Computed values

Q: What does PBE give for Pb$_{3}$Sn$_{2}$S$_{5}$ in #12?
A: The lattice parameter a is 13.94 Å, the lattice parameter b is 4.203 Å, the unit cell dimension c is 10.29 Å, the volumetric mass density is 6.447 g/cm^3, the mean nearest-neighbour distance is 2.946 Å and the conventional unit cell angle β is 119.5 °.